We ran r²SCAN on a (01-12)-oriented Hg8Zn7CrO16 surface (space group R-3m) and found that its γ_surf is 0.5 J/m².

We ran r²SCAN on a (105)-oriented CaRh2P2 surface (space group I4/mmm) and found that its E_vac − EF is 3.5 eV.

We ran r²SCAN on Li3Cd3Sn (space group P63/m) and found that its density ρ is 5.81 g/cm3, its signed distance to the hull of all other phases (positive above) is 19 meV per atom, its E_coh is 1.89 eV per atom and its DOS at the Fermi level is 0.23 per eV per atom.

When ScTi2Sn (space group Cmcm) is calculated with r²SCAN, the theoretical band gap is 0.0 eV.

When Cu2CdSnTeSe3 (space group Cm) is calculated with r2SCAN+rVV10, the elongation ratio of the Wulff shape is 1.03, the flatness of the equilibrium crystal habit is 1.307, the Wulff area fraction of the main facet family is 22 %, the average surface energy γ_avg of the Wulff particle is 0.51 J/m², the 5 nm particle formation energy is -0.273 eV per atom and the Wulff shape sphericity Ψ is 0.94.

When YGaSe3 (space group Cmc21) is calculated with HSE, the theoretical band gap is 2.1 eV.

When Fe4Rh3 (space group C2/m) is calculated with r²SCAN, the G-modulus is 80 GPa and the modulus of elasticity in tension is 212 GPa.

We ran HSE on Cu2HgSnTeSe3 (space group Cm) and found that its theoretical band gap is 0.3 eV.

When CrZr15O32 (space group P1) is calculated with r2SCAN0, the theoretical band gap is 4.0 eV.

We ran r²SCAN on LiMgCuAl (space group F-43m) and found that its bulk modulus K is 64 GPa.

We ran r2SCAN+rVV10 on Ga4GeSb2Se (space group I-42m) and found that its density ρ is 5.39 g/cm3, its signed distance to the hull of all other phases (positive above) is 27 meV per atom and its E_coh is 3.31 eV per atom.

When ZnGaAlO4 (space group Imma) is calculated with derived from HSE06, and from the study of self-trapping (r2SCAN, with the carrier's self-interaction removed), with any spin-orbit correction, the theoretical bandgap with any SOC correction, minus the depth of the hole polaron level is 3.82 eV.